Calculated properties

silver, substitutional titanium; r2SCAN; m_loc (solute) 1.4 μB; defect-induced change in total magnetic moment 1.9 μB
α-cobalt, magnesium-vacancy complex (Mg_Co–V_Co), in the lowest form on its migration path; PBEsol; m_loc (solute) -0.1 μB; defect-induced change in total magnetic moment -3.8 μB
Rh (Fm-3m), Mn on Rh's site next to a vacancy of Rh, in the lowest form on its migration path; RPBE; m_loc (solute) 3.3 μB; defect-induced change in total magnetic moment 2.2 μB
ferrite (iron), substitutional sulfur; PBEsol; m_loc (solute) 0.1 μB; defect-induced change in total magnetic moment -1.9 μB
tungsten, substitutional manganese; RPBE (remark: a doubtful electronic state); m_loc (solute) 2.5 μB; defect-induced change in total magnetic moment 2.7 μB
iridium, substitutional iron; r2SCAN; m_loc (solute) 3.2 μB; defect-induced change in total magnetic moment 3.6 μB
nickel, substitutional cobalt; PBEsol; m_loc (solute) 1.7 μB; defect-induced change in total magnetic moment 1.1 μB
niobium, substitutional manganese; r2SCAN; m_loc (solute) 3.4 μB; defect-induced change in total magnetic moment 1.8 μB